Computed values

[DD-RSH-CAM] ordered Ga₀.₅Al₀.₅Sb in P4̄m2, No. 115, Ir replacing Al, an ordered alloy (remark: spin-orbit coupling matters here, and is left out; less sure for a partly filled d or f shell; a lower state may be missing): transition level above valence band (+1/0) = 0.32 eV, transition level below conduction band (+1/0) = 0.84 eV, transition level above valence band (0/-1) = 0.75 eV, transition level below conduction band (0/-1) = 0.41 eV
[r²SCAN+rVV10 + SOC] interstitial Pd inside the layer in free-standing monolayer 2H-MoSe2 (remark: the same atoms are lower as another defect; such values missed their lab check): transition level above valence band (0/-1) = 1.32 eV, transition level below conduction band (0/-1) = 0.15 eV, transition level relative to the vacuum level (0/-1) = -4.16 eV, transition level above valence band (-1/-2) = 2.03 eV, transition level below conduction band (-1/-2) = -0.57 eV, transition level relative to the vacuum level (-1/-2) = -3.45 eV
[G0W0@r²SCAN + r²SCAN relaxation energies] ferroelectric LiNbO3 in R3c, interstitial F (remark: a lower state may be missing; the guest may have taken a host atom's site; the carriers may be the host's own; a charge may not be stable; the host's gap is unsure; the carriers probably lie mostly on the host's atoms; not converged with the cell's size; not checked against measurements): transition level above valence band (+4/+3) = 0.46 eV
[r²SCAN] monoclinic ZrO₂, Pt replacing Zr, net spin 0 μB at charge 0 and 1 μB at charge -1 (remark: one charge is never the lowest (negative U); this method missed its lab check): transition level above valence band (0/-1) = 2.71 eV, transition level below conduction band (0/-1) = 1.44 eV
[HISS] Si, substitutional Bi neighboring substitutional Te, net spin 1 μB at charge +2 and 0 μB at charge +1 (remark: one charge is never the lowest (negative U); it has rearranged away from the named sites; the pair isn't bound at some charges; this method missed its lab check): transition level above valence band (+2/+1) = 0.28 eV, transition level below conduction band (+2/+1) = 1.14 eV
[HSE06] beta-Si₃N₄ in P6₃/m, No. 176, B replacing Si neighboring Hf replacing Si, in its lowest form at each charge (remark: not checked against measurements): transition level above valence band (0/-1) = 0.90 eV, pressure coefficient of the transition level's height above the valence band (0/-1) = 3 meV/GPa, pressure coefficient of the transition level's depth below the conduction band (0/-1) = 11 meV/GPa
[rev-vdW-DF2] Ni on Mo's site beside a vacancy of S in free-standing monolayer 2H-MoS2 (remark: such values missed their lab check): transition level above valence band (-1/-2) = 2.47 eV, transition level below conduction band (-1/-2) = -0.74 eV, transition level relative to the vacuum level (-1/-2) = -3.69 eV
[DD-RSH-CAM] ordered GeSe₀.₇₅S₀.₂₅ in P1̄, No. 2, Ru in an interstitial position, an ordered alloy (remark: a lower state may be missing; less sure for a partly filled d or f shell; a charge may not be stable; this method missed its lab check): transition level above valence band (-1/-2) = 0.93 eV, transition level below conduction band (-1/-2) = 0.48 eV
[HSE06] α-quartz SiO2 in P3221, Mg on Si's site next to a vacancy of O, net spin 1 μB at charge -1 and 0 μB at charge -2, in a metastable form at charge -2: transition level above valence band (-1/-2) = 5.29 eV, transition level below conduction band (-1/-2) = 2.53 eV
[HSE06] ordered AlSb₀.₅As₀.₅ in P4̄m2, No. 115, Ba replacing Al, an ordered alloy (remark: spin-orbit coupling matters here, and is left out; a charge may not be stable; not checked against measurements): transition level above valence band (+1/0) = 0.10 eV, transition level below conduction band (+1/0) = 1.24 eV
[HSE06] Ti on the Mo sublattice in 2D Janus MoSSe (2H, free-standing monolayer) (remark: such values missed their lab check): transition level above valence band (0/-1) = 0.89 eV, transition level below conduction band (0/-1) = 1.21 eV, transition level relative to the vacuum level (0/-1) = -5.17 eV, transition level above valence band (-1/-2) = 1.78 eV, transition level below conduction band (-1/-2) = 0.33 eV, transition level relative to the vacuum level (-1/-2) = -4.29 eV
[HSE06] baddeleyite-type HfO₂, S replacing O neighboring Sc replacing Hf, in its lowest form at each charge (remark: its two charges lie on unlike sites or axes; not checked against measurements): transition level above valence band (+3/+1) = 1.72 eV, pressure coefficient of the transition level's height above the valence band (+3/+1) = -2 meV/GPa, pressure coefficient of the transition level's depth below the conduction band (+3/+1) = 3 meV/GPa
[HSE06] Se vacancy in free-standing puckered monolayer GeSe (remark: an unsure charge correction; a charge is only barely stable; such values missed their lab check): transition level above valence band (+2/+1) = -0.30 eV, transition level below conduction band (+2/+1) = 2.21 eV, transition level relative to the vacuum level (+2/+1) = -5.42 eV
[DD-r²SCAN] 4H-SiC, Cl replacing C neighboring P replacing C, in its lowest form at each charge (remark: the pair may not be bound; its two charges lie on unlike sites or axes; not checked against measurements): transition level above valence band (+1/0) = 2.64 eV, pressure coefficient of the transition level's height above the valence band (+1/0) = 6 meV/GPa, pressure coefficient of the transition level's depth below the conduction band (+1/0) = -3 meV/GPa
[DD-RSH-CAM] tetragonal BaTiO₃ in P4mm, No. 99, Nb replacing Ba (remark: the perfect host is probably unstable at 0 K; less sure for a partly filled d or f shell): transition level above valence band (+3/+2) = 2.85 eV, transition level below conduction band (+3/+2) = 1.46 eV, transition level above valence band (+2/+1) = 3.65 eV, transition level below conduction band (+2/+1) = 0.67 eV
[HSE06] free-standing GaSe monolayer with an Sb adatom (remark: such values missed their lab check): transition level above valence band (+1/0) = 1.07 eV, transition level below conduction band (+1/0) = 1.77 eV, transition level relative to the vacuum level (+1/0) = -5.24 eV